Computed values

compound  space group  system  method  remark  result
24R-silicon carbide  R3m  V_Si, Wyckoff site 3a, x = 0, y = 0, z = 0.71  r2SCAN with HSE06 band edges  -  emission width at 300 K (hole capture at charge +1) 0.37 eV
Rb2Bi2(SeO3)3F2  Cm  F vacancy  r2SCAN with HSE06 band edges  further charges may be stable  emission width at 300 K (hole capture at charge -1) 0.63 eV
SrCa2O3  P-3m1  Ni_Ca  r2SCAN with HSE06 band edges  -  emission width at 300 K (hole capture at charge -1) 0.74 eV
SrLaGaO4 (strontium lanthanum gallate)  I4mm  Mg_La  r2SCAN with HSE06 band edges  further charges may be stable  emission width at 300 K (electron capture at charge 0) 0.59 eV
ordered Cd0.2Zn0.8Se  R3m  Cr_Zn, Wyckoff site 3a, x = 0, y = 0, z = 0.8  r2SCAN with HSE06 band edges  further charges may be stable  emission width at 300 K (electron capture at charge +1) 0.30 eV
Sr2Zr3O8  C2/m  Zr_Sr  r2SCAN with HSE06 band edges  further charges may be stable  emission width at 300 K (hole capture at charge +1) 0.65 eV
Y3GaS6  Cmc2_1  S_Ga  r2SCAN with HSE06 band edges  -  emission width at 300 K (hole capture at charge -3) 0.37 eV
h-BN  P63/mmc  interstitial As  r2SCAN+rVV10 with HSE06 band edges  -  emission width at 300 K (hole capture at charge -1) 0.62 eV